Computed values

According to r2SCAN, for the best-conducting or the mean polarisation, C7Mo2Nb6 [P4_332] (remark: above a zero of ε1 at 3.53 eV that is too damped to count) has an energy of the lowest plasmon for the best-conducting or the mean polarisation of 23.53 eV.
According to r2SCAN, Li2MgS4Si [I-4] has a volume of 20.3 Å³/atom.
According to r2SCAN+rVV10, CLi2O2Ti2 [R-3m] has a width of the hyperbolic range of photon energy of 1.43 eV, a chroma C* of 15, a lightness L* of 65, a redness a* of 2, a yellowness b* of 15 and a least plasma energy over polarisations of 0.37 eV.
At the r2SCAN+rVV10 level, Ca2Ag [Pnma] shows a density of 3.19 g/cm³, an energy above competing phases of 31 meV/atom, a cohesive energy of 2.71 eV/atom and a states at Fermi level of 0.68 per eV per atom.
At the r2SCAN level, Cs2RbAlF6 [Fm-3m] shows a highest vibration at Γ, without the longitudinal shift of 561 cm⁻¹, a frequency of the strongest infrared line of 561 cm⁻¹, a share of the strongest infrared line in the strength of all of 68 %, a strength of the strongest infrared line of 1531 km/mol per formula unit and a strength per volume of all the infrared lines of 12.15 km/mol per Å³.
At the r2SCAN+rVV10 level, F4GePb [P4/nmm] shows a computed band gap of 4.08 eV.
At the r2SCAN level, Co5Ni15P6Ti3 [R3m] shows a volume of 11.2 Å³/atom.
According to r2SCAN+rVV10, Ca2Sn3Te5 [I4/mmm] (gap: own, wavelength: 589, thickness: 500) has a computed height of the onset of absorption above the band gap of 0.03 eV, a computed Kane energy of the transition across the least direct gap of 2.29 eV, a spread of the onset of absorption between polarisations of 0.30 eV, a limiting solar efficiency of a film 500 nm thick of 17.0 % and a birefringence at 589 nm of 3.329.
At the r2SCAN+D4 level, RhPo3 [Pnma] shows a density of 10.27 g/cm³, an energy above competing phases of 34 meV/atom and a states at Fermi level of 0.43 per eV per atom.
According to r2SCAN, Lu4Nb3O16Sb [C2] has a computed band gap of 4.13 eV.
According to the static χ⁽²⁾, static, by perturbation theory, O5TaV [Pnma] has a static d for like polarisations in the best direction of 0.00 pm/V and a powder's static d of 0.00 pm/V.
According to r2SCAN+rVV10, BaNbS3 [P6_3/mmc] has a density of 4.66 g/cm³, a cohesive energy of 5.41 eV/atom and a states at Fermi level of 0.26 per eV per atom.